Computed values

| formula | symmetry | method | remark | highest zone-center phonon [cm⁻¹] |
|---|---|---|---|---|
| AgLaPb | P63mc, No. 186 | DFT (r2SCAN) | without LO-TO splitting | 134 |